First-principles data

amorphous In-Zn oxide (In:Zn = 1:5), H atom (of a hydroxyl; nearest O at 1.022 and 1.54 Å; its O has Zn at 2.00 Å (which has 5 O), Zn at 2.00 Å (4 O), Zn at 2.02 Å (4 O)) at interstitial H (charge +1; as a hydroxyl; nearest metals Zn at 2.4 Å, Zn at 2.4 Å, Zn at 2.4 Å, Zn at 2.5 Å and Zn at 2.5 Å) by r2SCAN (remark: such values missed their lab check, which had only other elements; a learned potential made the glass) → ²H NMR quadrupolar coupling parameter C_Q 0.143 MHz, asymmetry parameter η of the electric field gradient tensor 0.04
amorphous oxide of In and Zn in the atomic ratio 1:2, H atom (of a hydroxyl; nearest O at 0.989 and 1.83 Å; its O has Zn at 1.99 Å (which has 4 O), Zn at 2.13 Å (4 O), In at 2.29 Å (6 O)) at interstitial H (charge +1; as a hydroxyl; nearest metals Zn at 2.5 Å, Zn at 2.5 Å, In at 2.7 Å, In at 2.9 Å and Zn at 3.1 Å) by r2SCAN (remark: such values missed their lab check, which had only other elements; a learned potential made the glass; includes a lasting rearrangement of the glass) → ²H NMR quadrupolar coupling parameter C_Q 0.223 MHz, asymmetry parameter η of the electric field gradient tensor 0.04
amorphous InGaZnO4 (cooled at 3 K/ps), H atom (neighbours Zn at 1.74 Å (which has 3 O), In at 2.07 Å (4 O), In at 2.09 Å (5 O); nearest O at 2.66 and 2.77 Å) at an O vacancy holding one H (charge +1; as H on metal; the missing O was bonded to 2 In and 1 Zn; nearest metals Zn at 1.8 Å, In at 2.1 Å, In at 2.1 Å, Ga at 3.3 Å and Zn at 3.5 Å) by HSE06 on r²SCAN geometries (remark: such values missed their lab check, which had only other elements; a learned potential made the glass; the sign means little, as η is near 1) → ²H NMR quadrupolar coupling parameter C_Q -0.039 MHz, asymmetry parameter η of the electric field gradient tensor 0.96
amorphous oxide of Ga and Zn in the atomic ratio 2:1, H atom (neighbours Ga at 1.57 Å (which has 3 O); nearest O at 2.66 and 2.73 Å) at an O vacancy holding one H (charge +1; as H on metal; the missing O was bonded to 2 Ga and 2 Zn; nearest metals Ga at 1.8 Å, Zn at 2.1 Å, Ga at 2.4 Å, Zn at 2.6 Å and Ga at 3.4 Å) by r2SCAN (remark: such values missed their lab check, which had only other elements; a learned potential made the glass) → ²H NMR quadrupolar coupling parameter C_Q 0.077 MHz, asymmetry parameter η of the electric field gradient tensor 0.05
amorphous In-Ga-Zn-O (In:Ga:Zn = 1:1:2), H atom (neighbours In at 1.76 Å (which has 5 O), Zn at 1.90 Å (3 O); nearest O at 2.60 and 2.82 Å; H at 2.15 Å) at an O vacancy holding two H (charge 0; as two H on metals; the missing O was bonded to 2 In and 2 Zn; nearest metals Zn at 1.8 Å, In at 2.2 Å, In at 2.4 Å, Zn at 3.0 Å and Ga at 3.4 Å) by r2SCAN (remark: such values missed their lab check, which had only other elements; a learned potential made the glass) → ²H NMR quadrupolar coupling parameter C_Q 0.069 MHz, asymmetry parameter η of the electric field gradient tensor 0.08
amorphous oxide of In and Ga in the atomic ratio 1:1, H atom (neighbours Ga at 1.69 Å (which has 4 O), In at 2.05 Å (5 O); nearest O at 2.56 and 2.75 Å) at an O vacancy holding one H (charge +1; as H on metal; the missing O was bonded to 3 In and 1 Ga; nearest metals Ga at 1.8 Å, In at 2.3 Å, In at 2.4 Å, Ga at 3.2 Å and In at 3.3 Å) by LAK on r²SCAN geometries (remark: such values missed their lab check, which had only other elements; a learned potential made the glass) → ²H NMR quadrupolar coupling parameter C_Q 0.059 MHz, asymmetry parameter η of the electric field gradient tensor 0.22
amorphous oxide of Ga and Zn in the atomic ratio 1:2, H atom (of a hydroxyl; nearest O at 0.971 and 2.26 Å; its O has Zn at 2.02 Å (which has 4 O), Zn at 2.05 Å (5 O)) at an O vacancy holding two H (charge +2; as one H on metal and a hydroxyl; the missing O was bonded to 1 Ga and 3 Zn; nearest metals Ga at 1.9 Å, Zn at 1.9 Å, Zn at 2.1 Å, Zn at 2.8 Å and Zn at 3.3 Å) by HSE06 on r²SCAN geometries (remark: such values missed their lab check, which had only other elements; a learned potential made the glass) → ²H NMR quadrupolar coupling parameter C_Q 0.288 MHz, asymmetry parameter η of the electric field gradient tensor 0.01
amorphous oxide of In and Zn in the atomic ratio 1:3, H atom (neighbours Zn at 1.57 Å (which has 3 O), In at 2.09 Å (6 O); nearest O at 2.26 and 2.45 Å) at an O vacancy holding one H (charge -1; as H on metal; the missing O was bonded to 1 In and 3 Zn; nearest metals In at 1.4 Å, Zn at 1.8 Å, Zn at 2.1 Å, Zn at 2.7 Å and Zn at 3.3 Å) by r2SCAN (remark: such values missed their lab check, which had only other elements; a learned potential made the glass; it may ionize in a larger cell; metals trap two of the electrons, and in HSE06 such forms are almost never as stable as charge +1) → ²H NMR quadrupolar coupling parameter C_Q 0.065 MHz, asymmetry parameter η of the electric field gradient tensor 0.32
amorphous In-Ga-Zn oxide (In:Ga:Zn = 3:1:1), H atom (neighbours Ga at 1.74 Å (which has 4 O), In at 1.91 Å (5 O); nearest O at 2.52 and 2.55 Å) at an O vacancy holding one H (charge +1; as H on metal; the missing O was bonded to 2 In and 1 Ga; nearest metals Ga at 1.6 Å, In at 2.2 Å, In at 2.6 Å, In at 3.2 Å and In at 3.6 Å) by r2SCAN (remark: such values missed their lab check, which had only other elements; a learned potential made the glass) → ²H NMR quadrupolar coupling parameter C_Q 0.056 MHz, asymmetry parameter η of the electric field gradient tensor 0.39
amorphous In-Ga-Zn-O (In:Ga:Zn = 2:1:1), H atom (neighbours In at 1.78 Å (which has 4 O), In at 2.28 Å (5 O); nearest O at 2.47 and 2.51 Å) at interstitial H (charge -1; as H on metal; nearest metals In at 1.8 Å, In at 2.3 Å, Zn at 2.4 Å, Zn at 3.0 Å and Zn at 3.1 Å) by HSE06 on r²SCAN geometries (remark: such values missed their lab check, which had only other elements; a learned potential made the glass; usually not the lowest form at this charge) → ²H NMR quadrupolar coupling parameter C_Q 0.066 MHz, asymmetry parameter η of the electric field gradient tensor 0.05
amorphous In-Ga-Zn-O (In:Ga:Zn = 4:1:1), H atom (of a hydroxyl; nearest O at 0.977 and 2.25 Å; its O has In at 2.17 Å (which has 5 O), In at 2.24 Å (6 O), In at 2.33 Å (6 O)) at interstitial H (charge +1; as a hydroxyl; nearest metals In at 2.5 Å, In at 2.6 Å, In at 2.8 Å, Ga at 3.1 Å and In at 3.1 Å) by LAK on r²SCAN geometries (remark: such values missed their lab check, which had only other elements; a learned potential made the glass) → ²H NMR quadrupolar coupling parameter C_Q 0.265 MHz, asymmetry parameter η of the electric field gradient tensor 0.04
amorphous oxide of In and Ga in the atomic ratio 3:1, H atom (of a hydroxyl; nearest O at 0.982 and 1.81 Å; its O has In at 2.10 Å (which has 5 O), In at 2.24 Å (6 O)) at interstitial H (charge -1; as a hydroxyl; nearest metals In at 2.5 Å, In at 2.5 Å, In at 2.8 Å, In at 3.0 Å and In at 3.1 Å) by LAK on r²SCAN geometries (remark: such values missed their lab check, which had only other elements; a learned potential made the glass; it may ionize in a larger cell; metals trap two of the electrons, and in HSE06 such forms are almost never as stable as charge +1; includes a lasting rearrangement of the glass) → ²H NMR quadrupolar coupling parameter C_Q 0.237 MHz, asymmetry parameter η of the electric field gradient tensor 0.11
amorphous In2O3, H atom (of a hydroxyl; nearest O at 0.978 and 2.04 Å; its O has In at 2.19 Å (which has 5 O), In at 2.25 Å (5 O), In at 2.54 Å (6 O)) at interstitial H (charge +1; as a hydroxyl; nearest metals In at 2.6 Å, In at 2.6 Å, In at 2.6 Å, In at 3.1 Å and In at 3.5 Å) by HSE06 on r²SCAN geometries (remark: such values missed their lab check, which had only other elements; a learned potential made the glass) → ²H NMR quadrupolar coupling parameter C_Q 0.262 MHz, asymmetry parameter η of the electric field gradient tensor 0.07
amorphous In-Ga-Zn-O (In:Ga:Zn = 3:1:2), H atom (neighbours In at 1.76 Å (which has 3 O), In at 2.29 Å (5 O); nearest O at 2.50 and 3.04 Å) at an O vacancy holding two H (charge +2; as one H on metal and a hydroxyl; the missing O was bonded to 2 In and 1 Ga; nearest metals In at 2.1 Å, In at 2.4 Å, Ga at 2.4 Å, Ga at 3.2 Å and Zn at 3.5 Å) by r2SCAN (remark: such values missed their lab check, which had only other elements; a learned potential made the glass) → ²H NMR quadrupolar coupling parameter C_Q 0.062 MHz, asymmetry parameter η of the electric field gradient tensor 0.10
amorphous In-Ga-Zn-O (In:Ga:Zn = 1:3:6), H atom (neighbours In at 1.72 Å (which has 4 O); nearest O at 2.47 and 2.56 Å) at an O vacancy holding two H (charge 0; as two H on metals; the missing O was bonded to 1 In, 1 Ga and 2 Zn; nearest metals Ga at 1.8 Å, Zn at 1.8 Å, Zn at 2.5 Å, In at 2.9 Å and Zn at 3.5 Å) by LAK on r²SCAN geometries (remark: such values missed their lab check, which had only other elements; a learned potential made the glass; includes a lasting rearrangement of the glass) → ²H NMR quadrupolar coupling parameter C_Q 0.065 MHz, asymmetry parameter η of the electric field gradient tensor 0.05
amorphous oxide of In and Zn in the atomic ratio 1:1, H atom (of a hydroxyl; nearest O at 0.972 and 2.28 Å; its O has Zn at 2.06 Å (which has 4 O), In at 2.28 Å (6 O), In at 2.29 Å (6 O)) at interstitial H (charge +1; as a hydroxyl; nearest metals Zn at 2.5 Å, In at 2.6 Å, In at 2.6 Å, Zn at 2.6 Å and Zn at 2.9 Å) by HSE06 on r²SCAN geometries (remark: such values missed their lab check, which had only other elements; a learned potential made the glass; includes a lasting rearrangement of the glass) → ²H NMR quadrupolar coupling parameter C_Q 0.280 MHz, asymmetry parameter η of the electric field gradient tensor 0.03
amorphous Ga2O3, H atom (of a hydroxyl; nearest O at 0.983 and 1.92 Å; its O has Ga at 1.88 Å (which has 4 O), Ga at 1.99 Å (5 O)) at interstitial H (charge +1; as a hydroxyl; nearest metals Ga at 2.4 Å, Ga at 2.5 Å, Ga at 2.7 Å, Ga at 3.1 Å and Ga at 3.3 Å) by HSE06 on r²SCAN geometries (remark: such values missed their lab check, which had only other elements; a learned potential made the glass; includes a lasting rearrangement of the glass) → ²H NMR quadrupolar coupling parameter C_Q 0.238 MHz, asymmetry parameter η of the electric field gradient tensor 0.10
amorphous In-Ga-Zn-O (In:Ga:Zn = 3:2:1), H atom (of a hydroxyl; nearest O at 1.028 and 1.47 Å; its O has Ga at 1.92 Å (which has 5 O), In at 2.26 Å (6 O), In at 2.54 Å (6 O)) at interstitial H (charge -1; as a hydroxyl; nearest metals Ga at 2.3 Å, Zn at 2.5 Å, Ga at 2.6 Å, In at 2.8 Å and In at 2.8 Å) by r2SCAN (remark: such values missed their lab check, which had only other elements; a learned potential made the glass; metals trap two of the electrons, and in HSE06 such forms are almost never as stable as charge +1; includes a lasting rearrangement of the glass) → ²H NMR quadrupolar coupling parameter C_Q 0.139 MHz, asymmetry parameter η of the electric field gradient tensor 0.06
amorphous In-Ga-Zn-O (In:Ga:Zn = 10:1:1), H atom (neighbours Zn at 1.61 Å (which has 3 O), Ga at 1.75 Å (4 O); nearest O at 2.40 and 2.52 Å; H at 2.07 Å) at an O vacancy holding two H (charge 0; as two H on metals; the missing O was bonded to 2 In, 1 Ga and 1 Zn; nearest metals Ga at 2.2 Å, Zn at 2.2 Å, In at 2.2 Å, In at 2.3 Å and In at 3.6 Å) by HSE06 on r²SCAN geometries (remark: such values missed their lab check, which had only other elements; a learned potential made the glass) → ²H NMR quadrupolar coupling parameter C_Q 0.070 MHz, asymmetry parameter η of the electric field gradient tensor 0.47
amorphous In-Zn oxide (In:Zn = 5:1), H atom (neighbours In at 1.92 Å (which has 4 O), In at 1.97 Å (4 O), In at 2.39 Å (5 O); nearest O at 2.66 and 2.79 Å) at an O vacancy holding two H (charge +2; as one H on metal and a hydroxyl; the missing O was bonded to 3 In; nearest metals In at 2.1 Å, In at 2.1 Å, In at 2.3 Å, In at 3.4 Å and In at 3.6 Å) by HSE06 on r²SCAN geometries (remark: such values missed their lab check, which had only other elements; a learned potential made the glass; includes a lasting rearrangement of the glass) → ²H NMR quadrupolar coupling parameter C_Q 0.052 MHz, asymmetry parameter η of the electric field gradient tensor 0.19
amorphous oxide of Ga and Zn in the atomic ratio 1:1, H atom (of a hydroxyl; nearest O at 0.989 and 1.73 Å; its O has Ga at 1.90 Å (which has 4 O), Zn at 2.14 Å (4 O), Zn at 2.33 Å (4 O)) at interstitial H (charge +1; as a hydroxyl; nearest metals Ga at 2.4 Å, Ga at 2.6 Å, Zn at 2.6 Å, Zn at 2.6 Å and Zn at 2.6 Å) by LAK on r²SCAN geometries (remark: such values missed their lab check, which had only other elements; a learned potential made the glass; includes a lasting rearrangement of the glass) → ²H NMR quadrupolar coupling parameter C_Q 0.218 MHz, asymmetry parameter η of the electric field gradient tensor 0.02
amorphous In-Ga-Zn-O (In:Ga:Zn = 2:2:1), H atom (neighbours In at 1.86 Å (which has 5 O), In at 2.00 Å (5 O); nearest O at 2.58 and 2.60 Å) at interstitial H (charge -1; as H on metal; nearest metals In at 1.9 Å, In at 2.0 Å, Ga at 2.6 Å, Ga at 3.1 Å and In at 3.1 Å) by HSE06 on r²SCAN geometries (remark: such values missed their lab check, which had only other elements; a learned potential made the glass; usually not the lowest form at this charge) → ²H NMR quadrupolar coupling parameter C_Q 0.065 MHz, asymmetry parameter η of the electric field gradient tensor 0.06
amorphous In-Ga-Zn-O (In:Ga:Zn = 4:2:3), H atom (of a hydroxyl; nearest O at 1.022 and 1.54 Å; its O has Ga at 1.95 Å (which has 3 O), Zn at 2.26 Å (4 O), In at 2.35 Å (5 O)) at interstitial H (charge -1; as a hydroxyl; nearest metals Zn at 2.3 Å, Ga at 2.3 Å, Zn at 2.6 Å, Zn at 2.7 Å and In at 2.7 Å) by r2SCAN (remark: such values missed their lab check, which had only other elements; a learned potential made the glass; metals trap two of the electrons, and in HSE06 such forms are almost never as stable as charge +1) → ²H NMR quadrupolar coupling parameter C_Q 0.148 MHz, asymmetry parameter η of the electric field gradient tensor 0.04
amorphous In-Ga-Zn oxide (In:Ga:Zn = 1:2:1), H atom (neighbours Ga at 1.55 Å (which has 3 O); nearest O at 2.70 and 2.71 Å) at an O vacancy holding one H (charge -1; as H on metal; the missing O was bonded to 3 In and 1 Ga; nearest metals Ga at 2.3 Å, In at 2.3 Å, In at 2.4 Å, In at 2.5 Å and Zn at 3.1 Å) by r2SCAN (remark: such values missed their lab check, which had only other elements; a learned potential made the glass; it may ionize in a larger cell; metals trap two of the electrons, and in HSE06 such forms are almost never as stable as charge +1; includes a lasting rearrangement of the glass) → ²H NMR quadrupolar coupling parameter C_Q 0.082 MHz, asymmetry parameter η of the electric field gradient tensor 0.06
amorphous In-Ga-Zn oxide (In:Ga:Zn = 1:1:4), H atom (neighbours Zn at 1.74 Å (which has 3 O), Zn at 1.77 Å (3 O), Zn at 2.15 Å (3 O); nearest O at 2.95 and 3.02 Å) at an O vacancy holding one H (charge +1; as H on metal; the missing O was bonded to 4 Zn; nearest metals Zn at 2.0 Å, Zn at 2.0 Å, Zn at 2.0 Å, Zn at 3.0 Å and Zn at 3.4 Å) by LAK on r²SCAN geometries (remark: such values missed their lab check, which had only other elements; a learned potential made the glass) → ²H NMR quadrupolar coupling parameter C_Q -0.038 MHz, asymmetry parameter η of the electric field gradient tensor 0.56